{"formula": "Ta3Mo4Cr", "sg": "#123", "case": "(110) surface, 8.9 Å film", "xc": "PBEsol", "electronic DOS in a window of about ±0.2 eV centered on the Fermi energy [states/eV per atom]": 0.823}
{"formula": "NiCu2Sn4", "sg": "C2/m", "case": "(010) surface, 10.3 Å film", "xc": "SevenNet-0 (machine-learned potential)", "surface formation energy [J/m²]": 0.6}
{"formula": "RhNi3", "case": "(100)-cut slab, about 8 Å thick ({0001} on the underlying hexagonal axes), with Pd for the outermost Ni", "xc": "HSE06", "work function Φ [eV]": 5.1}
{"formula": "HfIrCoAl", "sg": "F-43m", "case": "neutral Co-on-Hf antisite, 32-atom cell, from the pure elements", "xc": "PBEsol", "formation energy E_f [eV]": 2.4}
{"formula": "rutile-type palladium(II) fluoride", "case": "(001) surface, 8.7 Å film", "xc": "WC", "electronic DOS in a window of about ±0.2 eV centered on the Fermi energy [states/eV per atom]": 0.806}
{"formula": "Mg11ScB4N12", "sg": "Cm", "case": "close pair", "xc": "LDA", "remark": "doubtful: it includes the strain energy of another functional's geometry", "pairwise interaction energy ΔE_int (positive = repulsive) [eV]": -0.052}
{"formula": "La3NiInSbS6", "sg": "#1", "case": "far pair", "xc": "r2SCAN+rVV10", "remark": "doubtful: the reference from which the result counts may be unsound", "pairwise interaction energy ΔE_int (positive = repulsive) [eV]": -1.573}
{"formula": "Cd4SSe3", "sg": "Amm2", "case": "neutral Cd vacancy (next to 4 Se), 32-atom cell, from the pure elements", "xc": "LDA", "remark": "doubtful: it includes the strain energy of another functional's geometry", "formation energy E_f [eV]": 3.5}
{"formula": "La4BiAs2", "sg": "#11", "case": "Pb-on-As substitution, 1 in 8", "xc": "HISS", "electronic DOS in a window of about ±0.4 eV centered on the Fermi energy [states/eV per atom]": 0.598}
{"formula": "Pt2AgS3", "sg": "P-3m1", "case": "neutral Pt-on-Ag antisite, 36-atom cell", "xc": "HSE12", "remark": "doubtful", "calculated largest E_g near the Fermi energy [eV]": 0.518, "calculated E_LUMO − E_HOMO [eV]": 0.518}
{"formula": "MgIn2S2Te2", "sg": "#5", "xc": "HSE06", "density [g/cm³]": 4.388, "mean distance to the closest neighbouring atom [Å]": 2.568, "a-axis lattice constant [Å]": 8.394, "lattice constant b [Å]": 11.70, "cell length c [Å]": 5.997, "lattice parameter β (conventional cell) [degrees]": 132.6}
{"formula": "Mg2Rh2Si", "sg": "#127", "case": "neutral antisite Mg on the Si sublattice, 40-atom cell, from the pure elements", "xc": "PBEsol", "formation energy E_f [eV]": 1.4}
{"formula": "ZrCr2Al4", "sg": "#139", "case": "neutral antisite Al on the Cr sublattice, 28-atom cell", "xc": "OFR2", "electronic DOS in a window of about ±0.4 eV centered on the Fermi energy [states/eV per atom]": 0.671}
{"formula": "Mg2ZnS2Se", "sg": "#36", "xc": "r2SCAN+D4", "volume per atom [Å3/atom]": 23}
{"formula": "BaBiS2F", "sg": "#129", "xc": "PBEsol", "calculated band gap [eV]": 0.8}
{"formula": "CaLa2RuO6", "sg": "#14", "xc": "r2SCANh", "calculated E_LUMO − E_HOMO [eV]": 1.545, "largest atomic spin magnetic moment [μB]": 1.353}